crystal  space group  system  method  remark  result  experiment
w-InN  -  -  GGA-PBE  -  lowest zone-center optical phonon frequency (negative if imaginary) 83.61 cm⁻¹  -
TiSi  Cmmm  -  GGA-PBEsol  -  lowest zone-center optical phonon frequency (negative if imaginary) 143.5 cm⁻¹  -
GeSSe  -  nanosheet, -1.2% uniaxial strain in its plane, at right angles to a shortest lattice vector  GGA-PBE  -  lowest zone-center optical phonon frequency (negative if imaginary) 121.3 cm⁻¹  -
fluorite-type CoSi₂  Fm3̄m  +1.2% uniaxial strain along [111]  LDA  -  lowest zone-center optical phonon frequency (negative if imaginary) 334.4 cm⁻¹  -
In₂O  Pn3̄m  at 2 GPa  LDA  -  lowest zone-center optical phonon frequency (negative if imaginary) -91.46 cm⁻¹  -
GeHf₂N₄  P2₁/m  -  GGA-PBEsol  -  lowest zone-center optical phonon frequency (negative if imaginary) 56.34 cm⁻¹; average high-frequency dielectric constant 6.541; long-wavelength index of refraction (isotropic average) 2.558  -
ScIn3B2N6  Cm  -  PET-OMat-S (machine-learned potential)  -  lowest zone-center optical phonon frequency (negative if imaginary) -456.8 cm⁻¹  -
Pt₂Al₃  P3̄m1  on the lattice of Pt2Ga3  CHGNet 0.3.0 (machine-learned potential)  -  lowest zone-center optical phonon frequency (negative if imaginary) 44.33 cm⁻¹  -
Al₃PAs₂  Imm2  -  PBEsol+D3(BJ)  -  lowest zone-center optical phonon frequency (negative if imaginary) 88.78 cm⁻¹  -
CoCuCr₄O₈  F4̄3m  -  MACE-MPA-0 (machine-learned potential)  not the ground state  lowest zone-center optical phonon frequency (negative if imaginary) 116.0 cm⁻¹  -
Zr2TaNb2N5  Imm2  -  SevenNet-l3i5 (machine-learned potential)  -  lowest zone-center optical phonon frequency (negative if imaginary) -84.36 cm⁻¹  -
KAgBr2  P-3m1  -  PET-MAD-S 1.6 (machine-learned potential)  -  lowest zone-center optical phonon frequency (negative if imaginary) 54.91 cm⁻¹  -
Bi₂Sb₂Se₃Te₃  Cm  at 3 GPa  PBE+D3(BJ)  -  lowest zone-center optical phonon frequency (negative if imaginary) 34.67 cm⁻¹  -
MgZnSe₂  R3̄m  -2% uniaxial strain along [0001]  GGA-PBE  -  lowest zone-center optical phonon frequency (negative if imaginary) 41.29 cm⁻¹  -
L10 TiGa  P4/mmm  +2.4% biaxial strain in the (001) plane  SCAN  -  lowest zone-center optical phonon frequency (negative if imaginary) 227.6 cm⁻¹  -
wurtzite InSb  P6₃mc  +1.5% uniaxial strain along [1-100]  LDA  doubtful: differences from other cells or methods may come from unequal k-meshes, smearings or other settings  lowest zone-center optical phonon frequency (negative if imaginary) 29.19 cm⁻¹  -
BiNbCl₈  C2/m  -  PET-OMat-S+D3(BJ) (machine-learned potential)  -  lowest zone-center optical phonon frequency (negative if imaginary) 32.94 cm⁻¹  -
wurtzite MgO  P6₃mc  -  GGA-PBEsol  -  lowest zone-center optical phonon frequency (negative if imaginary) 191.8 cm⁻¹; average high-frequency dielectric constant 3.010; long-wavelength index of refraction (isotropic average) 1.735; optical anisotropy Δn (n_e − n_o) 0.032  MgO (Fm-3m): refractive index = 1.74 (at 589 nm); MgO (phase not stated): electronic permittivity = 2.95 (optical frequencies)
rock-salt TiN  -  +1% uniaxial strain along [001]  GGA-PBEsol  -  lowest zone-center optical phonon frequency (negative if imaginary) 505.3 cm⁻¹  -
L10 PtPd  -  -0.75% biaxial strain in the (001) plane  GGA-PBE  -  lowest zone-center optical phonon frequency (negative if imaginary) 138.1 cm⁻¹  -
CaMg₂N₂  P3̄m1  -  r²SCAN  -  lowest zone-center optical phonon frequency (negative if imaginary) 190.6 cm⁻¹  -
hcp Cu  -  +2% biaxial strain in the (0001) plane, other dimensions held  EAM (force field)  -  lowest zone-center optical phonon frequency (negative if imaginary) 110.3 cm⁻¹  -
TaVC₂  P3m1  -  PET-OMat-S (machine-learned potential)  -  lowest zone-center optical phonon frequency (negative if imaginary) 57.06 cm⁻¹  -
Sc₄In₃N₇  Cm  -  PET-OMat-S (machine-learned potential)  -  lowest zone-center optical phonon frequency (negative if imaginary) 121.0 cm⁻¹  -